Computed values

Task: estimate the r2SCAN meta-GGA result for PbMg11Te12 in P3m1.
Answer: formation energy per atom -1.0 eV/atom

Task: estimate the r2SCAN meta-GGA result for Ba5ScNb15O23F2 in I4mm.
Answer: formation energy per atom -2.7 eV/atom

Q: What does r2SCAN meta-GGA give for Nb5Si2N8 in P-6m2?
A: The formation energy per atom is -1.2 eV/atom.

Task: estimate the r2SCAN meta-GGA result for Hf3OsAu2Al in Cmcm.
Answer: formation energy per atom -0.5 eV/atom

Q: What does r2SCAN meta-GGA give for Na2Sc5AlSn2O2 in I4/mmm?
A: The formation energy per atom is -1.4 eV/atom.

Task: estimate the r2SCAN+rVV10 result for ScTe in P6_3/mmc.
Answer: formation energy per atom -1.3 eV/atom

Q: What does r2SCANh give for BiRhTi4Sn14O40 in P1?
A: The formation energy per atom is -2.0 eV/atom.

Q: What does r2SCAN meta-GGA give for La2CuN2 in I4/mmm?
A: The formation energy per atom is -1.2 eV/atom.

Q: What does r2SCAN+rVV10 give for KNa5Ba3O6 in P2_1/m?
A: The formation energy per atom is -1.9 eV/atom.

Q: What does HSE06 hybrid DFT give for Si32C31 in P-42m?
A: The formation energy per atom is -0.2 eV/atom.

Q: What does r2SCAN meta-GGA give for Y4Rh3Pt9 in Pm-3m?
A: The formation energy per atom is -0.9 eV/atom.

Q: What does r2SCAN meta-GGA give for BiSc2GaAl4O12 in Pmmn (no spin)?
A: The formation energy per atom is -3.0 eV/atom.

Task: estimate the r2SCAN meta-GGA result for Fe2Ga in Pnma.
Answer: formation energy per atom -0.1 eV/atom

Task: estimate the r2SCAN meta-GGA result for Hf2Zr3N4 in P-3m1.
Answer: formation energy per atom -1.7 eV/atom

Q: What does r2SCAN meta-GGA give for CrRuRh2InAs12 in P-1?
A: The formation energy per atom is -0.3 eV/atom.

Q: What does r2SCAN+rVV10 give for Ba3SiO5 in I4/mcm?
A: The formation energy per atom is -3.2 eV/atom.

Q: What does r2SCAN+rVV10 give for GaAlSbAs in I212121?
A: The formation energy per atom is -0.4 eV/atom.

Q: What does r2SCAN meta-GGA give for Tl2MgSiO4 in Pc?
A: The formation energy per atom is -2.2 eV/atom.

Task: estimate the r2SCAN+rVV10 result for DyY3S6 in P2_1/m.
Answer: formation energy per atom -2.4 eV/atom

Q: What does r2SCAN meta-GGA give for CsBa7Ir12O36(O2) in R3?
A: The formation energy per atom is -1.5 eV/atom.

Q: What does r2SCANh give for AgPbCu15Zn7Sn8S32 in P1?
A: The formation energy per atom is -0.6 eV/atom.

Q: What does r2SCAN+rVV10 give for CsCu3S2 in P-3m1?
A: The formation energy per atom is -0.6 eV/atom.

Q: What does r2SCAN+rVV10 give for Hf3Te4 in P6_3/m?
A: The formation energy per atom is -0.9 eV/atom.

Task: estimate the r2SCAN meta-GGA result for NiPt6Al in P4/mmm.
Answer: formation energy per atom -0.4 eV/atom

Task: estimate the r2SCAN meta-GGA result for Pt8AlSnGe6 in Pm.
Answer: formation energy per atom -0.5 eV/atom

Task: estimate the r2SCAN meta-GGA result for IrCu2Zn in P4/nmm.
Answer: formation energy per atom -0.1 eV/atom

Q: What does r2SCAN+rVV10 give for Li4GeTeSe3 in Pmn2_1?
A: The formation energy per atom is -1.0 eV/atom.

Q: What does r2SCAN meta-GGA give for GdYSc3GaO6(O2)3 in P1?
A: The formation energy per atom is -2.8 eV/atom.

Q: What does r2SCAN meta-GGA give for Ca10(O2)(PO4)6 in P1?
A: The formation energy per atom is -3.1 eV/atom.

Q: What does r2SCAN meta-GGA give for Hf12TlPbGe4C6 in P-6?
A: The formation energy per atom is -0.8 eV/atom.

In experiments on Mo2N (phase not stated), the formation enthalpy is -19.5 kcal/mol (298.15 K, combustion calorimetry).
Task: estimate the r2SCAN meta-GGA result for Mo2N in C2/m.
Answer: formation energy per atom -0.4 eV/atom

Task: estimate the r2SCAN+rVV10 result for Cs2PtTe2S in C2/m.
Answer: formation energy per atom -0.9 eV/atom